Calculated properties

r2SCAN with HSE06 band edges gives Ti vacancy in Ruddlesden–Popper Sr3Ti2O7 [I4/mmm] (in the growth that favours it most) a defect formation energy at the valence band maximum (q = +2) of 3.71 eV, a defect formation energy at the valence band maximum (q = 0) of 5.33 eV, a defect formation energy at the valence band maximum (q = -1) of 6.59 eV, a defect formation energy at the valence band maximum (q = -2) of 7.84 eV, a defect formation energy at the valence band maximum (q = -3) of 9.11 eV and a defect formation energy at the valence band maximum (q = -4) of 10.32 eV. r2SCAN with HSE06 band edges predicts that PtSi on InGaP2(001) (remark: this method failed a lab check: a barrier's change between two contacts on one III–V crystal; this method failed a lab check: a barrier's change between two nitrides or other such compounds on Si or Ge) has an n-type Schottky barrier height of 0.99 eV and a p-type Schottky barrier height of 0.74 eV. r2SCAN with HSE06 band edges predicts that As replacing Nb in ferroelectric LiNbO3 [R3c, #161] (in the growth that favours it most) has a defect formation energy at the valence band maximum (q = -2) of 8.69 eV. r2SCAN+rVV10 gives Cs3AcNp2Te6 [C2/m] an energy above the hull (EAH) of 6 meV/atom. r2SCAN with HSE06 band edges predicts that the TiSb/AlGaAs2 (001) interface (remark: this method failed its lab check) has an n-type Schottky barrier height of 0.84 eV and a p-type Schottky barrier height of 0.90 eV. r2SCAN predicts that CaLa2Ir [R-3m, #166] has a main component Vzz of the EFG tensor at La of 0.16 ×10²¹ V/m² and a ηQ(La) of 0.00. r2SCAN predicts that La2Au3Ga6 [P-62m] has a main component Vzz of the EFG tensor at Au of 4.03 ×10²¹ V/m² and a ηQ(Au) of 0.61. r2SCAN+U predicts that InW2O2F6 [Cm] has a current spin polarization of 100 %. r2SCAN predicts that W2Co3Si Laves phase has a bulk elastic modulus of 312 GPa. r2SCAN+SOC gives BaAg2CrS4 [I222] a MCA constant of 0.044 MJ/m³ and an E_MCA of 0.052 meV per magnetic atom. r2SCAN+rVV10 with HSE06 band edges predicts that CeO2 (111) [Fm-3m] grown on BP (111)B [F-43m] has a valence band lineup (CeO2 measured from BP) of -2.62 eV and a conduction band lineup (CeO2 measured from BP) of -1.09 eV. r2SCAN gives Zr4IrCu3 [R-3m, #166] a main component Vzz of the EFG tensor at Ir of 2.29 ×10²¹ V/m², a ηQ(Ir) of 0.00, a magnitude of e²qQ/h at the Ir site of 45.2 MHz and a maximum iridium nuclear quadrupole resonance (NQR) frequency of 22.6 MHz. HSE06 predicts that Cs2RbZnF6 [Fm-3m, #225] has a magnitude of the largest Zn magnetic moment within atomic spheres of 0.30 μB and a magnitude of the largest F magnetic moment within atomic spheres of 0.12 μB. r2SCAN predicts that the Mössbauer signal from 193Ir nuclei in NaLiIrF6 [P-31c, #163] has an Ir Mössbauer ΔEQ of 6.96 mm/s, a main component Vzz of the EFG tensor at Ir of 45.1 ×10²¹ V/m² and a ηQ(Ir) of 0.00. r2SCAN with HSE06 band edges gives interstitial As in Ba3(AsO4)2 [R-3m] a configuration-coordinate crossing-point barrier for electron capture by the +3 charge state of 0.10 eV. r2SCAN+rVV10 with HSE06 band edges predicts that F-43m GaAs(111)B on F-43m AlP(111)A, fit 3 (remark: not checked against measurements) has a conduction band lineup (GaAs measured from AlP) of 0.27 eV. r2SCAN+SOC gives ferrielectric CuInP2S6 a σ/τ (undoped, best-conducting axis, 900 K) of 8.6e-05 ×10¹⁸ per Ω m s, a σ2/τ (undoped, 900 K) of 8e-05 ×10¹⁸ per Ω m s and an undoped electrical conductivity over relaxation time along the third principal axis at 900 K of 2.1e-05 ×10¹⁸ per Ω m s. r2SCAN predicts that the Mössbauer signal from 193Ir nuclei in Y5Ir3 [P63/mcm, #193] has an Ir Mössbauer ΔEQ of -2.13 mm/s, a main component Vzz of the EFG tensor at Ir of -12.1 ×10²¹ V/m² and a ηQ(Ir) of 0.96. GW (G0W0@r2SCAN) predicts that CuZn2GaTe4 [I-42m, #121] has a calculated E_gap of 1.9 eV. r2SCAN+rVV10 shifted to the HSE06 gap gives C30H12F6N2O2S4 [P-1, #2] a linear absorption coefficient (direct transitions, 589 nm) of 14 per μm. r2SCAN+SOC gives Na3VBr6 [C2, #5] a MCA constant of 0.0049 MJ/m³ and an E_MCA of 0.0084 meV per magnetic atom. r2SCAN with HSE06 band edges predicts that the Ru2P/InGaP2 (110) interface (remark: this method failed its lab check) has an n-type Schottky barrier height of 0.55 eV. r2SCAN with HSE06 band edges predicts that the As self-interstitial in Na3Cd2AsO6 [C2/m, #12] (in the growth that favours it most) has a formation energy ΔEf with the Fermi level at the center of the bandgap of 0.81 eV. r2SCAN gives the Mössbauer signal from 197Au nuclei in Y6Cu5Au [Cmmm, #65] an Au Mössbauer ΔEQ of 0.11 mm/s.